Simulation summary

crystal  system  theory  remark  result
O vacancy close to the o-Hf0.5Zr0.5O2(100)/a-SiO2 heterointerface  d_int = 1.9 Å (in a-SiO2, from interface #1)  HISS  one site in one model; a metastable level in HSE06; the same calculation in HSE06 missed its lab check  Et − EV (+1/0, o-Hf0.5Zr0.5O2) 1.84 eV
V_O + N near the interface of o-Hf0.5Zr0.5O2(100) on amorphous Al2O3  d_int = 0.0 Å (in a-Al2O3, from interface #1)  TASK  one site in one model; a metastable level in HSE06; the glass itself may hold the carrier; the same calculation in HSE06 missed its lab check  Et − EV (+3/+2, o-Hf0.5Zr0.5O2) 0.56 eV